| Compound | Symmetry | Method | Result | experiment |
|---|---|---|---|---|
| Cr3BeSiB4 | Imm2 | PBEsol | mass density 5.31 g/cm3; E_hull (compound itself excluded from the hull) -17 meV per atom; electronic density of states at the Fermi level N(EF) 0.38 per eV per atom | - |
| triclinic Ca₁₀Cr₄O₁₇(PO₄)₂ | P1 | r2SCAN+U | mass density 3.25 g/cm3; E_hull (compound itself excluded from the hull) 21 meV per atom | - |
| CuBe2BSe4 | I-42m | r2SCAN+rVV10 | mass density 5.00 g/cm3; E_hull (compound itself excluded from the hull) 22 meV per atom; cohesion energy 4.18 eV/atom | - |
| monoclinic RhTa₅O₁₄ | P2/c | r2SCAN+rVV10 | mass density 8.78 g/cm3; E_hull (compound itself excluded from the hull) 50 meV per atom; cohesion energy 7.18 eV/atom | - |
| Ba3Hf3Si2O13 | P-62m | r2SCAN | mass density 6.64 g/cm3; E_hull (compound itself excluded from the hull) 33 meV per atom; cohesion energy 6.87 eV/atom | - |
| (NH4)4NbW4O15 | P-4 | r2SCAN | mass density 6.18 g/cm3; E_hull (compound itself excluded from the hull) 42 meV per atom; cohesion energy 4.79 eV/atom; electronic density of states at the Fermi level N(EF) 0.12 per eV per atom | - |
| La3ScAl2O9 | P-3c1 | r2SCAN | mass density 6.25 g/cm3; E_hull (compound itself excluded from the hull) 24 meV per atom; cohesion energy 6.90 eV/atom | - |
| 2H-TaTe₂ | - | r2SCAN+D4 | mass density 8.60 g/cm3; E_hull (compound itself excluded from the hull) 20 meV per atom | TaTe2 (monoclinic, C2/m): density = 9.4 g/cm³ (298 K) |